Calculated properties

p(2×1)-O/Mo(110) (0.5 ML, threefold hollow), surface Mo atom (bonded to 2 O and 10 Mo, and to O of the adsorbate; 1.1 Å below the adsorbate-free surface's top heavy atom) beside intact adsorbed butanal, coverage 0.89 per nm² by RPBE ΔSCF on r2SCAN+rVV10 geometries (remark: its lab check passed, but had no case like this) → core-level Mo 3d5/2 binding energy (from the Fermi level, calibrated to one measured line) 228.35 eV, core-level Mo 3d5/2 binding-energy shift (relative to the substrate's own line) 0.46 eV